Compound  Space group  Method  E_f [eV/atom]
YbReN3  #15  DFT (r2SCAN)  -0.8